Formula & Symmetry & Case & Method & Remark & Result \\
\hline
open-framework silicon (Si24) & - & under biaxial strain of -0.75% in the (001) plane & SCC-DFTB (tight binding) & - & E_strain 1.553 meV per atom; average in-plane stress (tensile positive) -1.522 GPa \\
SnBaP2O8 & C2/m & uniaxial strain ∥ [001]: +1.6% & PBEsol & - & E_strain 1.194 meV per atom; uniaxial stress (tension positive) 1.686 GPa \\
strontiofluorite (strontium fluoride) & - & under biaxial strain of +1% in the (110) plane & PBEsol & - & E_strain 1.227 meV per atom; average in-plane stress (tensile positive) 1.206 GPa \\
GeAsSe & - & sheet, +2% uniaxial strain in its plane, at right angles to a shortest lattice vector & PBE & - & E_strain 1.258 meV per atom; 2D uniaxial stress σ (positive in tension) 0.502 N/m \\
4H-silicon carbide & P6_3mc & under biaxial strain of -3.6% in the (0001) plane & Tersoff (force field) & - & E_strain 53.46 meV per atom; average in-plane stress (tensile positive) -24.39 GPa \\
Os2LuSi2 & I4/mmm & ε_biax = +3% in the (100) plane, all other strains zero & PET-OMat-S (machine-learned potential) & - & E_strain 34.77 meV per atom; average in-plane stress (tensile positive) 10.48 GPa \\
SnSiGe2 & P-4m2 & ε_biax = +2% in the (001) plane, all other strains zero & PET-MAD-S 1.6 (machine-learned potential) & - & E_strain 8.548 meV per atom; average in-plane stress (tensile positive) 2.610 GPa \\
Bi2FeAlO6 & R3 & +2.25% uniaxial strain along [0001] & MACE-MPA-0 (machine-learned potential) & not the ground state & E_strain 2.973 meV per atom; uniaxial stress (tension positive) 3.350 GPa \\
AlGa2In3P6 & Cm & under biaxial strain of +2.25% in the (001) plane & PET-OMAD-S (machine-learned potential) & - & E_strain 7.132 meV per atom; average in-plane stress (tensile positive) 2.211 GPa \\
MgSiO3 & C2/m & +2% biaxial strain in the (001) plane & PBEsol & - & E_strain 5.202 meV per atom; average in-plane stress (tensile positive) 4.487 GPa \\
InAgCl4 & C2/m & under biaxial strain of -1.5% in the (100) plane & PET-OMAD-S+D3(BJ) (machine-learned potential) & - & E_strain 2.071 meV per atom; average in-plane stress (tensile positive) -0.974 GPa \\
rhombohedral BiFeO3 & R3c & -3% uniaxial strain along [1-100] & CHGNet 0.3.0 (machine-learned potential) & - & E_strain 4.014 meV per atom; uniaxial stress (tension positive) -3.280 GPa \\
Ag2BaO2 & I4_1/amd & under biaxial strain of +0.5% in the (110) plane & PBEsol & - & E_strain 0.285 meV per atom; average in-plane stress (tensile positive) 0.560 GPa \\
Zn2SSe & R3m & uniaxial strain ∥ [0001]: -0.8% & PBEsol & - & E_strain 0.506 meV per atom; uniaxial stress (tension positive) -0.872 GPa \\
PtS2 (platinum disulfide) & P-3m1 & under biaxial strain of -0.8% in the (0001) plane & PBE+D3(BJ) & - & E_strain 1.624 meV per atom; average in-plane stress (tensile positive) -1.903 GPa \\
PbGe9 & Imm2 & ε = -4.5% along [100], all other strain components zero & PET-OMAD-S (machine-learned potential) & - & E_strain 16.62 meV per atom; uniaxial stress (tension positive) -5.027 GPa \\
Cd2CaAs2 & P-3m1 & under biaxial strain of +1.5% in the (0001) plane & MACE-MPA-0 (machine-learned potential) & - & E_strain 3.794 meV per atom; average in-plane stress (tensile positive) 1.593 GPa \\
TiHfS2Se2 & - & nanosheet, under an in-plane biaxial strain of +6% & PBE & - & E_strain 62.63 meV per atom; average in-plane stress (tensile positive) 4.064 N/m \\
white tin (tin) & - & under biaxial strain of -3% in the (001) plane & CHGNet 0.3.0 (machine-learned potential) & - & E_strain 3.389 meV per atom; average in-plane stress (tensile positive) -0.496 GPa \\
WNb & I4_1/amd & under biaxial strain of -1% in the (110) plane & SevenNet-l3i5 (machine-learned potential) & - & E_strain 2.826 meV per atom; average in-plane stress (tensile positive) -2.717 GPa \\
Sn2InCuP4 & I-4 & uniaxial strain ∥ [001]: +2.4% & PET-MAD-S 1.6 (machine-learned potential) & - & E_strain 2.448 meV per atom; uniaxial stress (tension positive) 1.426 GPa \\
InBNSb & P3m1 & under biaxial strain of -0.75% in the (11-20) plane & r²SCAN & doubtful: it includes the strain energy of another functional's geometry & E_strain 2.391 meV per atom \\
AlGaAsSb & P3m1 & under biaxial strain of -1% in the (0001) plane & PET-MAD-S 1.6 (machine-learned potential) & - & E_strain 2.048 meV per atom; average in-plane stress (tensile positive) -1.277 GPa \\
CaPbSb4O12 & P-31m & uniaxial strain ∥ [1-100]: -2% & PBEsol & - & E_strain 2.934 meV per atom; uniaxial stress (tension positive) -3.343 GPa \\